Computed values

According to ωB97M-V//ωB97X-D3(BJ), gaseous GeMe3(OSiH3) (name: trimethyl(siloxy)germane) (remark: not checked against measurements) has a vertical ionization energy of 9.98 eV and an adiabatic ionization energy of 9.22 eV.
At the ωB97M-V//ωB97X-D3(BJ) level, the gas-phase dissociation Sb(SiMe3)3⁻ → Sb(SiMe3)2⁻ + SiMe3 (remark: not checked against measurements; the ion is at best metastable) shows a dissociation energy at 0 K of 0.60 eV.
At the PBE0-D3(BJ) level, gaseous [ZnMe(OEt)]2 shows a dipole moment of 0.34 D, a HOMO energy of -7.12 eV, a calculated HOMO-LUMO gap of 6.70 eV, a zero-point energy of 556.6 kJ/mol, a standard entropy at 298 K of 575 J/(mol K) and a harmonic wavenumber of the strongest infrared band of 1142 cm-1.
At the r2SCAN+rVV10 level, anatase-type TiO2 with Ti-site co-doping by 1 Al and 1 V per 8 formula units (most stable of the configurations tested, unstressed, P2 space group) (remark: not checked against measurements) shows a mean bond length of Ti of 1.938 Å, a shortest bond of Ti of 1.883 Å, an effective coordination number of Ti of 5.9, a largest displacement of Ti from its ideal site of 0.10 Å, a mean bond length of Al of 1.901 Å and a shortest bond of Al of 1.860 Å.
According to harmonic transition-state theory on rev-vdW-DF2, AlHF2* dissociation to AlHF* + F* on the NiAl(110) surface exposing both Al and Ni (remark: this method missed its lab check on barriers) has a log10 of the forward rate constant in s⁻¹ (200 °C) of 3.9, a log10 of the forward rate constant in s⁻¹ (300 °C) of 5.6, a log10 of the forward rate constant in s⁻¹ (400 °C) of 6.7, a log10 of the backward rate constant in s⁻¹ (300 °C, per site at unit coverages) of 12.1 and a log10 of the reaction probability per collision from the gas (300 °C) of 0.0.
According to DFT-LDA, antipolar orthorhombic (Pbca) HfO2 with Ba on 9.38% of the cation sites and compensating vacancies on 4.69% of the O sites (stress-free, one quasi-random Hf29Ba3O61 cell) (remark: not checked against measurements) has a shortest edge of the pseudocubic cell of 4.988 Å, a middle edge of the pseudocubic cell of 5.093 Å and a longest edge of the pseudocubic cell of 5.224 Å.
According to DD-PBE0 on HSE06 geometries, Y on Ti's site in anatase TiO2 in I41/amd (charge +1, spin 1, about D2d symmetry, nucleus: Ti with 6 O at 1.83 to 2.14 Å, 2.14 Å from the atom with the most spin, mean of 4 alike) (remark: a lower, rearranged state exists) has an isotropic ⁴⁷Ti hyperfine coupling a of 1.25 MHz, an axial ⁴⁷Ti hyperfine coupling b (A∥ = a + 2b) of -0.08 MHz, a quadrupole coupling eQVzz/h of ⁴⁷Ti of 28.4 MHz and a net spin on the atom (in its Voronoi cell) of -0.020 electrons.
According to B2GP-PLYP-D3(BJ)//ωB97X-D3(BJ), the gas-phase dissociative ionization e⁻ + EtCOMe → CH3C(O)CH2⁺ (rearranged) + CH3 + 2 e⁻ (parent molecule: 2-butanone) (remark: this method's mean absolute error is over its lab check's limit) has a thermochemical threshold energy at 0 K of 10.18 eV.
According to r2SCAN-D4//ωB97X-D3(BJ), the gas-phase dissociation InMe2(hfac) → InMe2 + hfac (hfac: hexafluoroacetylacetonato) (remark: not checked against measurements) has a bond dissociation energy at 0 K of 4.37 eV.
At the PBE0-D3(BJ)//ωB97X-D3(BJ) level, the gas-phase dissociative ionization e⁻ + SeMe(NCO) → Se(NCO) + CH3⁺ + 2 e⁻ (remark: not checked against measurements) shows a thermochemical threshold energy at 0 K of 12.56 eV.
At the PBEsol ΔSCF on HSE06 geometries level, an N atom (bonded to 3 Si at 1.71 to 1.75 Å; 2.2 Å from the defect's centre; 0.3 Å into the amorphous Si4O5N2 from the interface) at interstitial H (charge -1; 1.9 Å into the Si from the interface) in a stack of Si4O5N2 on Si(001) (remark: atoms' shifts narrowly missed their lab check; one small model of the interface) shows a core-level N 1s binding-energy shift (relative to the same atom without the defect) of -0.98 eV, an initial-state part of the N 1s shift (relative to the same atom without the defect) of -0.98 eV and a final-state (screening) part of the N 1s shift (relative to the same atom without the defect) of 0.00 eV.
According to transition-state theory on RPBE//r2SCAN+rVV10, the reaction SbH3(g) → SbH2* + H* (dissociative adsorption) at two bonded surface atoms (bare Si and bare Si) on otherwise H-terminated Si(110) (1.25 nm² surface cell) (remark: r2SCAN+rVV10 missed its lab check on barriers) has a log10 of the rate of crossing the barrier in s⁻¹ (from the gas at 1 Torr, per free site, 400 °C) of 0.5, a log10 of the rate of crossing the barrier in s⁻¹ (from the gas at 1 Torr, per free site, 600 °C) of 0.9, a log10 of the rate of crossing the barrier in s⁻¹ (from the gas at 1 Torr, per free site, 800 °C) of 1.1 and a log10 of the rate of crossing the barrier in s⁻¹ (from the gas at 1 Torr, per free site, 1000 °C) of 1.3.